Simulation summary

Crystal; System; Method; Remark; Initial-state In 1s core-level binding energy shift relative to the In average in the defect-free film [eV]; In 1s binding energy shift without final-state effects, relative to the same atom in the absence of the defect [eV]
InGaZnO4 in the amorphous phase; "In atom (bonded to 5 O and 1 H; to 6 O without the defect; 1.98 Å from the defect) at an O vacancy holding one H (charge +1; as H on metal; the missing O was bonded to 3 In and 1 Ga; nearest metals In at 2.2 Å, Ga at 2.3 Å, In at 2.3 Å, In at 2.7 Å and Ga at 3.6 Å)"; r2SCAN; "not checked against measurements; a learned potential made the glass; without the cell's charged background, about 0.2 eV higher per unit of positive charge; with the core hole its sign may differ"; -0.10; 0.20
a-InGaZnO (In:Ga:Zn = 10:1:1); "In atom (bonded to 5 O; 2.79 Å from the defect) at an O vacancy holding one H (charge +1; as H on metal; the missing O was bonded to 3 In; nearest metals In at 1.9 Å, In at 2.2 Å, In at 2.8 Å, In at 3.3 Å and In at 3.6 Å)"; r2SCAN; "not checked against measurements; a learned potential made the glass; without the cell's charged background, about 0.2 eV higher per unit of positive charge; with the core hole its sign may differ"; 0.54; 0.43